crystal	symmetry	theory	remark	ΔE_mix vs. R-3m BaZrP2 and R-3m BaHfP2 [meV/atom]
monoclinic Ba3HfZr2P6	C2/m	LDA	doubtful: it includes the strain energy of another functional's geometry	0.389